Simulation summary

At the PET-MAD-S 1.6+D3(BJ) (machine-learned potential) level, CdZnSi2As4 (I-4) shows a formation energy of -0.22 eV per atom.
According to AM05, Hf2Ti2SSe7 (P3m1) (remark: doubtful: it includes the strain energy of another functional's geometry) has a formation energy of -1.22 eV per atom.
According to DFT (r2SCAN), SnGe5Se12 (C2) (remark: doubtful: it includes the strain energy of another functional's geometry) has a formation energy of -0.32 eV per atom.
According to WC, BaNCOI (Pnma) (remark: doubtful: it includes the strain energy of another functional's geometry) has a formation energy of -1.43 eV per atom.
According to DFT-PBEsol, Ir4Sn3Pb (Imm2) has a formation energy of -0.09 eV per atom.
According to hybrid DFT (HSE06), Sc2MnFeCGe2 (Cm) (remark: doubtful: it includes the strain energy of another functional's geometry) has a formation energy of -0.29 eV per atom.
At the MACE-MPA-0 (machine-learned potential) level, GdScO3 (gadolinium scandate) (P2_1/m) shows a formation energy of -3.60 eV per atom.
At the hybrid DFT (HSE06) level, ZrCd3 (Pm-3m) (remark: doubtful: it includes the strain energy of another functional's geometry) shows a formation energy of -0.12 eV per atom.
At the DFT (r2SCAN) level, ZrTi4Co (P4/mmm) shows a formation energy of -0.10 eV per atom.
According to DFT (LDA), TaPt (P4/mmm) (remark: doubtful: it includes the strain energy of another functional's geometry) has a formation energy of -0.68 eV per atom.
According to BEEF-vdW, Y4Hf2AsP5 (C2/m) has a formation energy of -1.49 eV per atom.
According to DFT (r2SCAN), HfSeTe (Cm) (remark: doubtful: it includes the strain energy of another functional's geometry) has a formation energy of -1.26 eV per atom.
At the r2SCAN+D3(BJ)-ATM level, PdSe6I2 (P-1) shows a formation energy of -0.19 eV per atom.
At the PET-OMat-S (machine-learned potential) level, Cu2AlFeS4 (I-4) shows a formation energy of -0.56 eV per atom.
According to MACE-MPA-0 (machine-learned potential), Ir3CuAl4 (P4/mmm) has a formation energy of -0.77 eV per atom.
At the DFT (r2SCAN) level, Co8Sn (I4/mmm) shows a formation energy of 0.07 eV per atom.
According to DFT (r2SCAN), Y2Pd4Sn (R-3m) has a formation energy of -0.85 eV per atom.
At the HSE06+D3(BJ) level, HfSnS2Te2 (P2/m) (remark: doubtful: it includes the strain energy of another functional's geometry) shows a formation energy of -0.77 eV per atom.
According to WC, InGa2AlP4 (P-42m) (remark: doubtful: it includes the strain energy of another functional's geometry) has a formation energy of -0.39 eV per atom.
According to hybrid DFT (HSE06), Fe5Ir4 (I4/mmm) (remark: not the ground state) has a formation energy of -0.11 eV per atom.
According to DFT (r2SCAN), TaW2MoP4 (P-6m2) has a formation energy of -0.64 eV per atom.
At the SCAN+rVV10 level, Si8Ge3C3Sn2 (Pm) (remark: doubtful: it includes the strain energy of another functional's geometry) shows a formation energy of 0.38 eV per atom.
At the MACE-MPA-0 (machine-learned potential) level, Au2Ag7 (P-31m) shows a formation energy of -0.03 eV per atom.
According to DFT (r2SCAN), KAg3Cl6 (Cmmm) has a formation energy of -0.90 eV per atom.